{"formula": "CdO (cadmium monoxide)", "case": "(110) surface slab, t ≈ 14 Å, outermost Cd atoms replaced with Ni", "xc": "LDA", "E_vac − E_F [eV]": 5.42}
{"formula": "FeCo2Pt3", "sg": "P4/mmm", "case": "(110) face, film 7.5 angstroms in thickness", "xc": "PBEsol", "magnetic moment [μ_B/atom]": 1.32}
{"formula": "Cd2SbPS6", "sg": "Cm", "xc": "PET-MAD-S 1.6+D3(BJ) (machine-learned potential)", "cell volume per atom [A^3/atom]": 23.1}
{"formula": "TaNbO5", "sg": "P2_1/m", "case": "(010) face, film 3.8 angstroms in thickness", "xc": "r2SCAN", "remark": "doubtful: it includes the strain energy of another functional's geometry", "surface formation energy [J/m^2]": 0.63}
{"formula": "Si7Ge", "sg": "P-43m", "case": "neutral Ge vacancy, 32-atom cell", "xc": "LDA", "M_tot per cell [Bohr magnetons]": 0.003, "largest atomic spin magnetic moment [Bohr magnetons]": 0.000}
{"formula": "Si2CGe", "sg": "Pm", "case": "point defect V(Ge)^{×} (site 3 of 3), 24-site supercell, all Δμ = 0 relative to the elemental phases", "xc": "PET-OMat-S (machine-learned potential)", "E_f [eV]": 1.26}
{"formula": "GeSi2", "sg": "P3m1", "case": "(11-20) surface, 5.9 Å film, hydrogen-capped", "xc": "HSE03", "calculated energy band gap [eV]": 2.00}
{"formula": "scheelite zirconium orthogermanate", "xc": "PBE", "remark": "doubtful: it includes the strain energy of another functional's geometry", "enthalpy of formation [eV per atom]": -2.52}
{"formula": "Sb2ScFeO6", "sg": "R3m", "xc": "WC", "remark": "not the ground state", "magnetic moment [μ_B/atom]": 0.50}
{"formula": "orthorhombic caesium lead bromide", "case": "(010) face, film 9.3 angstroms in thickness", "xc": "PBE", "average nearest-neighbor distance ⟨d_NN⟩ [Å]": 3.004, "height difference between the highest and lowest nuclei in the film [Å]": 7.489, "minimum nearest-neighbour distance [Å]": 2.806}
{"formula": "LiBiO2", "sg": "Pmm2", "case": "point defect F(i)^{×}, biaxial ε_∥ = +4.5%, (100) plane in the ordered lattice's basis, cell size 32 atoms, μ_i at pure-element values", "xc": "PBEsol+D3(BJ)", "remark": "doubtful: it includes the strain energy of another functional's geometry", "E_f [eV]": -2.77}
{"formula": "Ge3Si11", "sg": "Cm", "case": "neutral Ge vacancy (site 2 of 3), 56-atom cell, Ge-rich", "xc": "r2SCAN", "E_f [eV]": 3.80}
{"formula": "TaNbS8", "sg": "P422", "case": "point defect Se(S), 12.5% Se doping", "xc": "LDA", "N(E) within ~0.4 eV of E_F [states/eV per atom]": 0.252}
{"formula": "Pt4Ag4Mg3Pb", "sg": "Pmm2", "xc": "LAK", "remark": "doubtful: it includes the strain energy of another functional's geometry", "formation energy referenced to the Imma phases of PtAgPb and PtAgMg [meV atom⁻¹]": 1.579}
{"formula": "GeSc2Te4", "sg": "I-4m2", "case": "point defect Al(Ge), on 1 of 5 sublattice sites", "xc": "PBEsol", "lattice constant a [Å]": 5.812, "c [Å]": 11.52, "average bond length at the dopant site (6 nearest neighbors) [Å]": 2.848, "change in average atomic volume [%]": -0.460}
{"formula": "SnGe2SiO8", "sg": "P-1", "xc": "MACE-MPA-0+D3(BJ) (machine-learned potential)", "cell volume per atom [A^3/atom]": 9.8}